Computed values

Q: What does DFT-LDA give for the (100) IrB surface (Cmcm) (6.0 Å thick film) (remark: doubtful: it includes the strain energy of another functional's geometry)?
A: The surface energy σ is 3.03 J/m^2.

Task: estimate the DFT-LDA result for the (10-10) Zr6CN2 surface (P-31m) (4.9 Å thick film) (remark: doubtful: it includes the strain energy of another functional's geometry).
Answer: surface energy σ 2.17 J/m^2